Simulation summary

At the B3LYP-D4/C-PCM level, the transition state in the aqueous cleavage of the Ge-Te bond of GeH2(OH)-TeGeH3 (a cluster model of GeTe) by H3PO4 (3 further explicit waters, etchant at 1 mol/L, direct path with no adduct; at this point: Ge-O forms and Ge-Te breaks) (remark: the vibrations don't confirm a saddle) shows an interatomic distance r(Ge-Te) for the bond to the departing group of 3.758 Å, an imaginary frequency magnitude of 28 cm⁻¹, a germanium–oxygen separation along the forming bond of 1.856 Å and an angle θ between the incipient bond and the bond to the leaving group (LG) of 163 °.